DFT results

Compound	System	Functional	Remark	Result
(111) facet of Y₂O₃ in the bixbyite structure, hydroxylated to 3.1 bridging OH per nm²	surface Y atom (bonded to 5 O; 1.4 Å below the adsorbate-free surface's top heavy atom) beside the adsorbed product of the step O-H* + HfCl4 → O-HfCl3* + HCl, surface coverage 0.52 nm⁻²	HSE06 ΔSCF on r2SCAN+rVV10 geometries	its lab check passed, but had no case like this; the product may have lower forms; less sure for a transition metal in a compound	Y 3d5/2 chemical shift referenced to the substrate's own Y 3d5/2 line 0.37 eV
α-cristobalite SiO2(101) with 4.9 single silanols per nm²	Y atom (bonded to 15 C, and to O of the surface) of intact adsorbed YCp3, coverage 0.61 per nm²	r2SCAN ΔSCF on r2SCAN+rVV10 geometries	not checked against measurements; less sure for a transition metal in a compound	core-level Y 3d5/2 binding-energy shift (relative to Y bonded to 15 C in gaseous YCp3) -0.53 eV; initial-state part of the Y 3d5/2 shift (relative to Y bonded to 15 C in gaseous YCp3) 0.03 eV; final-state (screening) part of the Y 3d5/2 shift (relative to Y bonded to 15 C in gaseous YCp3) -0.56 eV